Simulation summary

According to HSE06 hybrid DFT, EuIr2Si2 [I4/mmm] has a μ$_{spin}$(Eu) of 6.85 μB.

At the r²SCAN0 level, As2 Eu1 In2 [P6<sub>3</sub>/mmc, no. 194] shows a μ$_{spin}$(Eu) of 6.95 μB.

According to r²SCAN+rVV10, CdEuGeSe$_4$ [Ama2] has a μ$_{spin}$(Eu) of 6.85 μB.

According to HSE06+D3, rock salt EuS [Fm-3m] has a μ$_{spin}$(Eu) of 6.87 μB.

When EuO (Fm-3m) is measured, the ordered moment is 6.9 μB (rock salt, for Eu). At the DFT-LDA level, EuO [Fm-3m] shows a μ$_{spin}$(Eu) of 6.46 μB.

According to r²SCAN+D4, Cd2 Eu1 P2 [P-3m1, no. 164] has a μ$_{spin}$(Eu) of 6.83 μB.

According to PBE0, ZnEu$_2$Ge$_2$OS$_6$ [P-42$_1$m] has a μ$_{spin}$(Eu) of 6.88 μB.

At the DFT (PBE) level, LiEuPSe4 [Ama2] shows a μ$_{spin}$(Eu) of 6.75 μB.

At the BLYP level, Eu$_2$O$_6$S [C2/c] shows a μ$_{spin}$(Eu) of 6.06 μB and a μ$_{spin}$(O) of 0.25 μB.

According to rVV10, EuSe2 [I4/mcm] has a μ$_{spin}$(Eu) of 6.65 μB.

In experiments on Eu (bcc, Im-3m), the ordered moment is 5.9 μB (for Eu, neutron diffraction). According to BEEF-vdW, Eu [Im-3m] has a μ$_{spin}$(Eu) of 7.25 μB.

At the r²SCAN with its own U and V level, W$_2$BiEuO$_9$ [Pnma] (structure relaxed at the r²SCAN level) shows a μ$_{spin}$(Eu) of 5.93 μB.